Q: What does vdW-DF give for rutile-type silicon(IV) oxide (at 4 GPa)?
A: The enthalpy difference with respect to the P41212 structure is 41.41 meV per atom.